DFT results

DFT (PBEsol) predicts that a neutral Li vacancy in layered LiTiO2 (R-3m) (28-atom cell, μi = μi(pure element)) has an energy of formation of 1.6 eV.